Computed values

formula	space group	case	method	remark	average electron effective mass [m0]	experimental value
hexagonal diamond Si	P63/mmc	-	GGA-PBEsol	-	0.27	Si (phase not stated): electron mass = 0.19 m_e (light electrons (smaller of two masses))
tetragonal CS2	P42/mnm	-	HSE	doubtful	1.05	-
hexagonal S2Zr	P63mc	-	HSE06+D3	doubtful: differences from other cells or methods may come from unequal k-meshes, smearings or other settings	0.72	-
tetragonal MgP2Pb	I-42d	+2.4% strain along the [001] axis, no transverse cell relaxation	GLLB-SC	-	0.11	-